At the MACE-MPA-0 (machine-learned potential) level, Sr2TiRuO6 (Fm-3m) (remark: doubtful: the cell and its end members may not have kept one structure) shows an energy of mixing from SrTiO3 and SrRuO3 in the Pm-3m structure of -24.17 meV/atom.